Simulation summary

When Y15Bi16NiO48 in P1 is calculated with DFT-r2SCAN, the cell volume per atom is 15.7 Å³/atom.
We ran DFT-r2SCAN on the (11-20) facet of ZrTe (zirconium telluride) in P-6m2 and found that its WF is 3.65 eV.
We ran DFT-HSE06 on CsNaTiO₃ (cesium sodium titanium oxide) in Cmcm and found that its cell volume per atom is 15.9 Å³/atom.
When GdMnO₄ (gadolinium manganese oxide) in I4₁/amd is calculated with r2SCAN+U, the cell volume per atom is 13.5 Å³/atom.